{"formula": "α-quartz SiO2(0001) with 9.7 geminal silanols per nm²", "case": "etch step (*O)2Si(OH)2 + H2O(g) → (*O)Si(OH)3 + *OH (H2O breaking the Si-O back bond, with a neighbouring group of the surface as the proton's relay), 1.44 nm² cell", "xc": "r2SCAN+rVV10", "shift in the cell's outward dipole moment in the adsorbed-product state, referenced to the surface before the step [e Å]": 0.06}
{"formula": "H/Si(100)-(2×1) with H-Si-Si-H dimers", "case": "etch step H2O2(g) → OH (on the site's neighbour Si) + OH (on the site's own Si), with the surface's Si-Si parted (the first reaction of H2O2 near the Si-O back bond of (*O)2(*SiH)SiH; O inserted in two of its back bonds), 1.18 nm² slab model", "xc": "r2SCAN+rVV10", "Δμ_z per cell (TS − initial surface, z pointing out of the surface) [e Å]": -0.11, "Hirshfeld charge of the reacting Si in the TS [e]": 0.37, "shift in the cell's outward dipole moment in the adsorbed-product state, referenced to the surface before the step [e Å]": 0.15}